Computed values

crystal	system	functional	remark	result
CH₃C(C)CHC(C)CH₃* dissociation into CH₃C(C)CH* and CH₃CC* on N-precovered Ru(0001) (3.9 N/nm²)	1.02 nm² cell	RPBE//rev-vdW-DF2	not checked against measurements; the layer rearranges into a higher form than its reference, and a lower one may exist; the search may have missed a lower arrangement of the layer	reaction energy (each species adsorbed separately) 0.71 eV
clean silicon (001) 2×1 surface under an equibiaxial in-plane strain of −3.0%	reaction Ga (adatom) + Si (top layer) → Ga (top layer) + Si (adatom) (an adatom's exchange into the top layer), 2.22 nm² cell	HSE06-D3(BJ)//r2SCAN+rVV10	not checked against measurements; a bare dimer is flat rather than buckled in some state	reaction energy 0.74 eV